We ran SevenNet-0 (machine-learned potential) on ordered Mo₀.₅W₀.₅O₃ in P4mm, No. 99 (remark: doubtful: the cell and its end members may not have kept one structure) and found that its mixing energy relative to WO₃ and MoO₃ in the P4/nmm structure is 0.834 meV per atom.